Task: estimate the RPBE result for a single Mo adatom at a close-packed step, with Sb in every second site of its edge, of Mo(110) (remark: the same calculation in r2SCAN+rVV10 missed its lab check on metal adatoms; the adatom is metastable, as it's lower once it enters or rearranges the surface; the added element's arrangement is assumed).
Answer: adsorption energy at the step's foot, from the free atom (negative if bound) -4.821 eV

Task: estimate the PBE0-D3(BJ)//ωB97X-D3(BJ) result for the reactant complex of the gas-phase ligand exchange Ni(CH2CHCH2)Cp + AlH3 → NiH(CH2CHCH2) + AlH2Cp (S = 0) (remark: not checked against measurements).
Answer: enthalpy at 298 K relative to the separated reactants -45.5 kJ/mol

Q: What does transition-state theory on rev-vdW-DF2//r2SCAN+rVV10 give for tetrakis(ethylmethylamido)hafnium adsorbed on a full inhibitor layer of ethanol (bound by EtOH → C2H5O* + ½ H2; 4.7 per nm²) on bare Cu(111) surface (10 Pa gas pressure, 1.48 nm² cell) (remark: not checked against measurements; with estimated vibrations)?
A: The log10 of the equilibrium fractional coverage by the intact molecule, ignoring reactions (250 °C) is -11.4.

Task: estimate the DD-RSH-CAM result for arsenic-site fluorine in ordered In0.75Al0.25As (space group No. 215) (alloy with ordered site occupancies) (remark: spin-orbit coupling matters here, and is left out).
Answer: transition level above valence band (+2/0) 0.47 eV and transition level below conduction band (+2/0) 0.68 eV

Q: What does DFT (PBEsol) give for Be-doped m-HfO2 (P21/c), 3.12 cat% Be, with 1.56% compensating O vacancies (polar-phase (111) in-plane lattice, ε∥ = +2%, this phase in its lowest-energy epitaxial orientation, single quasirandom Hf31BeO63 supercell) (remark: not checked against measurements)?
A: The mean static permittivity (at fixed strain) is 19.3, the static permittivity normal to the film (at fixed strain, with its long axis at about 55° to the film's normal, its twofold axis at about 55° to the film's normal and the normal within its obtuse angle) is 19.5, the mean optical permittivity is 5.03, the lowest principal static permittivity (at fixed strain) is 16.9, the middle principal static permittivity (at fixed strain) is 20.0 and the highest principal static permittivity (at fixed strain) is 21.0.

Q: What does r2SCAN+rVV10 give for the reaction O-TaCl4* + BEt3 → O-TaEtCl3* + BEt2Cl (ligand swap with a co-reactant; following O-H* + TaCl5 → O-TaCl4* + HCl; the grafted Ta is bonded to one O and one OH of the surface) on hydroxylated α-cristobalite SiO2(101) with 4.9 single silanols per nm² (1.63 nm² slab cell) (remark: not checked against measurements)?
A: The adsorption energy before reaction (negative if bound) is -0.60 eV, the reaction energy (from the separated reactants to the separated products) is 0.58 eV, the reaction energy (from the separated reactants to the separated products, at the best site found) is 0.37 eV, the reaction energy (from the separated reactants to the adsorbed products, before desorption) is 0.08 eV and the desorption energy of the gaseous product is 0.50 eV.

Q: What does r2SCAN meta-GGA give for O on C's site next to interstitial H in 4H-SiC (space group P63mc) (4H polytype, charge +1, on the C site with 4 Si at 1.88 to 1.90 Å)?
A: The Bader charge of C (mean over 2 atoms 3.2 Å from the defect's centre) is -2.73 e, the Bader charge of Si (mean over 2 atoms 3.3 Å from the defect's centre) is 2.74 e, the Bader charge of C (one atom 3.4 Å from the defect's centre) is -2.74 e and the Bader charge of C (one atom 3.5 Å from the defect's centre) is -2.74 e.

Task: estimate the PBE0-D3(BJ)/SMD//B3LYP-D4 result for Si-N bond breaking by F⁻(aq) in SiCN modeled as a Si(NH2)3-NHCH3 cluster (associative attack at 1 molar etchant, with 3 more water molecules included explicitly) (remark: this method missed its lab check; in ωB97M-V/SMD it lies below a neighboring minimum, so is no barrier from that side).
Answer: Gibbs energy of the second transition state relative to the separated reactants (H transfer, 25 °C) 45.7 kJ/mol

Q: What does transition-state theory on rev-vdW-DF2//r2SCAN+rVV10 give for (cyclopentadienyl)trimethoxohafnium adsorbed on a full inhibitor layer of bis(dimethylamino)dimethylsilane (bound by SiMe2(NMe2)2 + H* → SiC4H12N* + C2H7N; 1.7 per nm²), less one molecule per cell, on amorphous HfO2 with 6.7 OH per nm² (1.19 nm² cell, gas at 10 Pa) (remark: not checked against measurements; one patch of a glass that a learned potential made; with estimated vibrations)?
A: The log10 of the equilibrium fractional coverage by the intact molecule, ignoring reactions (250 °C) is -5.6.

Q: What does r2SCAN meta-GGA give for a Ga atom (neighbours O at 1.83, 1.86, 1.86 and 1.88 Å; nearest metal Zn at 3.08 Å; 4.58 Å from the defect) at an O vacancy (charge +1; the missing O was bonded to 1 In and 3 Zn; nearest metals Zn at 1.9 Å, Zn at 2.1 Å, In at 2.1 Å, Zn at 2.5 Å and Ga at 3.3 Å) in non-crystalline InGaZnO4 (remark: not checked against measurements; a learned potential made the glass; it may ionize in a larger cell; this method's Ga and In couplings were 30 to 70% too small in two measured radicals; the isotropic part lacks core polarization; this form is never the stable one in HSE06)?
A: The isotropic ⁶⁹Ga hyperfine coupling is 148 MHz, the principal ⁶⁹Ga hyperfine value (smallest in size) is 144 MHz, the principal ⁶⁹Ga hyperfine value (middle in size) is 145 MHz and the principal ⁶⁹Ga hyperfine value (largest in size) is 155 MHz.

Q: What does transition-state theory on r2SCAN+rVV10 give for H2O adsorbed on a full inhibitor layer of CF3COOH (bound by CF3COOH + NH2* → C2O2F3* + NH3; 3.4 per nm²) on amorphous Si3N4 surface with 4.3 NH2 nm⁻² and 4.3 NH nm⁻² (10 Pa gas pressure, 1.16 nm² cell) (remark: this method missed its lab check on layers' densities and losses; one patch of a glass that a learned potential made; the slab has a lower form)?
A: The log10 of the equilibrium fractional coverage by the intact molecule, ignoring reactions (250 °C) is -5.6.

Task: estimate the optB88-vdW//rev-vdW-DF2 result for Ru(acac)2(CO)2 adsorbed on Ru(0001) precovered with 12.6 Si per nm² (1.59 nm² cell, acac: acetylacetonate) (remark: the same calculation in rev-vdW-DF2 missed its lab check on clean surfaces; the surface itself rearranges; an adsorbed state may be short-lived; the layer has a lower arrangement that the search missed; the search may have missed a lower arrangement of the layer; it binds differently on the clean surface).
Answer: change in adsorption energy from the clean surface (positive if weaker) 1.77 eV